PtK2H4 in I4/mmm, uniaxial strain ε = -1.6% along [100] | HSE06@PBE | calculated minimum direct band gap 3.852 eV
Al3Ru in P42/mnm | GGA-PBEsol (remark: doubtful: the gap is so narrow that the bands may be crossed or inverted) | calculated minimum direct band gap 0.723 eV
CuPt-ordered In0.5Ga0.5P in R3m, (0001) plane strained biaxially by +0.75% | MACE-MPA-0+D3(BJ) (machine-learned potential) | wavenumber of the lowest-lying optical phonon at the Brillouin zone centre (negative if imaginary) 66.27 cm-1
Ag2Na3Cl5 in C2/m, uniaxial strain ε = +0.75% along [001] | GGA-PBE | volume per atom 22.6 Å³/atom